First-principles data

## clean W(110), reaction HfCl4 → HfCl3* + Cl* at a full inhibitor layer of benzenethiol (bound by PhSH → C6H5* + S* + ½ H2; 2.0 per nm²), less one molecule per cell,, 1.48 nm² slab cell, gas phase at 10 Pa
transition-state theory on optB88-vdW//r2SCAN+rVV10 results
remark: not checked against measurements; the product can fall back, so it assumes a further step that takes 1 s; with estimated vibrations
log10 of the site-normalized net reaction rate in s⁻¹ at 150 °C, with competing channels neglected: 2.7
log10 of the site-normalized net reaction rate in s⁻¹ at 250 °C, with competing channels neglected: 2.3
log10 of the site-normalized net reaction rate in s⁻¹ at 350 °C, with competing channels neglected: 2.0

## amorphous SiO2 with 4.1 OH per 100 Å² of surface, reaction O-H* + HfI4 → O-HfI3* + HI at a full inhibitor layer of bis(dimethylamino)dimethylsilane (bound by SiMe2(NMe2)2 + H* → SiC4H12N* + C2H7N; 2.1 per nm²), less one molecule per cell,, 1.45 nm² slab cell, gas phase at 10 Pa
transition-state theory on rev-vdW-DF2//r2SCAN+rVV10 results
remark: not checked against measurements; an unconfirmed saddle; one patch of a glass that a learned potential made; the reference layer relaxed to a lower form; the separated products may be too high; the slab has a lower form; with estimated vibrations
log10 of the site-normalized net reaction rate in s⁻¹ at 150 °C, with competing channels neglected: -0.4
log10 of the site-normalized net reaction rate in s⁻¹ at 250 °C, with competing channels neglected: -0.7
log10 of the site-normalized net reaction rate in s⁻¹ at 350 °C, with competing channels neglected: -0.8

## rhombohedral ZnInGaO4 (zinc indium gallium oxide) in #160, Co at the Zn position (Co_Zn)
r2SCAN with HSE06 band edges results
remark: such peaks were too low in GaN; this method missed its lab check on levels
peak photon energy emitted if hole capture by the 0 charge state is radiative: 1.22 eV

## the gas-phase reaction HfCl3(NiPr2) → HfCl3(NHiPr) + propene
transition-state theory on r2SCAN-D4//PBE0-D3(BJ) results
remark: not checked against measurements
log10 k_uni (s⁻¹) in the high-pressure limit at 200 °C: -13.9
log10 k_uni (s⁻¹) in the high-pressure limit at 300 °C: -9.0
log10 k_uni (s⁻¹) in the high-pressure limit at 400 °C: -5.5

## rutile TiO2 in P42/mnm, F on O's site, charge 0, spin 1/2, about Cs symmetry, nucleus: Ti with 6 O at 1.91 to 2.03 Å, 3.54 Å from the atom with the most spin
PBEsol on HSE06 geometries results
spin-up minus spin-down electron count in the atom's Voronoi cell: 0.030 electrons

## the gas-phase reaction InCl2(OtBu) → InCl2 + OtBu
a collision-limit estimate on r2SCAN-D4//PBE0-D3(BJ) results
remark: not checked against measurements
log10 of an upper bound on the high-pressure rate constant in s⁻¹ at 200 °C: -10.6
log10 of an upper bound on the high-pressure rate constant in s⁻¹ at 300 °C: -5.3
log10 of an upper bound on the high-pressure rate constant in s⁻¹ at 400 °C: -1.6

## CH3CCCCH3* → CH3CCCCH2* + H* on Al/Rh-terminated RhAl(110)
harmonic transition-state theory on optB88-vdW//rev-vdW-DF2 results
remark: the same calculation in rev-vdW-DF2 missed its lab check on barriers
log10 of the rate constant of the forward reaction in s⁻¹ at 200 °C: 5.1
log10 of the rate constant of the forward reaction in s⁻¹ at 300 °C: 6.4
log10 of the rate constant of the forward reaction in s⁻¹ at 400 °C: 7.4
log10 kb (s⁻¹ per site, unit coverages) at 300 °C: 5.4

## antipolar Pbca phase of ZrO2 with Ga and Nb substituted on 3.12% and 3.12% of the cation sites, respectively, cell and ions relaxed to zero stress, single Zr30GaNbO64 SQS cell
r2SCAN+rVV10 results
remark: not checked against measurements
shortest lattice parameter of the pseudocubic cell: 5.022 Å
intermediate pseudocubic lattice parameter: 5.073 Å
length of the longest pseudocubic cell edge: 5.244 Å

## ferroelectric o-phase (Pca21) Hf0.5Zr0.5O2 (111) layer between two grounded Ru (0001) contacts, 6 cation monolayers, chemically ordered, hcp Ru epitaxially strained to the film, sharp interfaces, monodomain, P referenced to Fm-3m fluorite, 1/4 ML O added at the top interface (1 ML = one per outermost cation), P pointing up
PBEsol on r2SCAN+rVV10 geometries results
remark: not checked against measurements
change in electron barrier height at the top interface relative to the stoichiometric interface: -0.04 eV

## an isolated pair of neutral V and Y atoms, lowest electronic state found, spin-unrestricted
scalar-relativistic r2SCAN results
total spin squared ⟨S²⟩ at an interatomic distance of 0.25 Å: 0.00
total spin squared ⟨S²⟩ at an interatomic distance of 0.3 Å: 0.00
total spin squared ⟨S²⟩ at an interatomic distance of 0.35 Å: 6.00
total spin squared ⟨S²⟩ at an interatomic distance of 0.4 Å: 6.01
total spin squared ⟨S²⟩ at an interatomic distance of 0.45 Å: 6.01
total spin squared ⟨S²⟩ at an interatomic distance of 0.5 Å: 0.00

## magnesium interstitial in amorphous Zr2Al2O7, q = +2 e, Fermi level in mid-gap, arithmetic mean over the global-minimum sites of the cells
HSE06 on r2SCAN geometries results
remark: not checked against measurements; a learned potential made the glass
incorporation energy relative to an isolated Mg atom: -4.63 eV

## clean Mo(110), N atom (in NH; bonded to H, and to 3 Mo of the surface) of the adsorbed product of the step NH2* → NH* + H* (earlier: NH2 is adsorbed alone), coverage = 0.89/nm2
r2SCAN on r2SCAN+rVV10 geometries results
remark: the product may have lower forms
ground-state Bader charge of N: -1.42 e
Bader charge of N with the core hole (hole charge included): -1.33 e
gain in QTAIM electron population of the adsorbate due to the core hole (exaggerates the charge transfer): 0.70

## hexagonal ZrB2 (zirconium boride) in #191, 1/3[11-20](0001) slip, interlayer distance across the slip plane: 1.78 Å
r2SCAN results
remark: not checked against measurements
unstable stacking energy, atoms relaxed only perpendicular to the fault plane: 3431 mJ/m²
fractional slip displacement at the energy maximum, relaxed only along the plane normal: 0.5
maximum restoring stress, relaxation along the plane normal only: 38.25 GPa

## amorphous In-Zn mixed oxide with a molar In-to-Zn ratio of 1:2, Zn atom (bonded to 4 O at 1.97 to 2.04 Å) (the higher in coupling of 2 such), quenched sample no. 2, free of defects
r2SCAN results
remark: such values missed their lab check; a learned potential made the glass
nuclear quadrupole coupling constant C_Q of ⁶⁷Zn: 10.1 MHz
asymmetry ηQ of the quadrupole coupling tensor: 0.60

## gas-phase reaction Zr(OMe)4 + HF → ZrF(OMe)3 + MeOH
transition-state theory on r2SCAN-D4//PBE0-D3(BJ) results
remark: not checked against measurements; the saddle lies below the separated products; the reactants first form a complex; the barrier from the reactants' complex may be much higher; at the collision or kT/h limit
base-10 logarithm of the per-molecule reaction rate in s⁻¹ at 300 °C and p(co-reactant) = 100 Pa: 6.9
base-10 logarithm of the per-molecule reaction rate in s⁻¹ at 400 °C and p(co-reactant) = 100 Pa: 6.9

## Ru(0001)-p(2×2)-O (θ = 1/4, hcp sites), surface Ru atom (bonded to O and 9 Ru, and to Cl of the adsorbate; 1.1 Å below the adsorbate-free surface's top heavy atom; one of 2 alike) beside the adsorbed product of the step MoO2Cl2 → MoO2Cl* + Cl*, coverage = 0.99/nm2
PBEsol ΔSCF on r2SCAN+rVV10 geometries results
remark: its lab check passed, but had no case like this; the product may have lower forms
binding energy of the Ru 3d5/2 photoemission line (zero at the Fermi level, calibrated using one measured line): 280.09 eV
EB(Ru 3d5/2) − EB(substrate Ru 3d5/2): 0.09 eV